Task: estimate the r2SCAN result for the recoil ejection of AlCl from the surface of initially bare Al(111), then modified (added Cl: 3.6 per nm²) (kick along the outward normal to the group fragment of 1 Al and 1 Cl as a whole, which has 2 Al-Al and 2 Al-Cl bonds to the surface and whose Al lies 1.65 Å below the highest atom, 0.83 nm² cell at 0 K).
Answer: mean Al-Al anchoring bond length, pre-kick 2.77 Å, mean Al-Cl bond length between it and the substrate before the kick 2.28 Å, Al-Cl bond length within the group before the kick 2.12 Å, Q_Bader(group) before recoil 0.72 e, Bader partial charge on the recoil aluminum atom before it is kicked 1.52 e and average net atomic charge (Bader) per Al atom bonded to it before the recoil is applied 0.07 e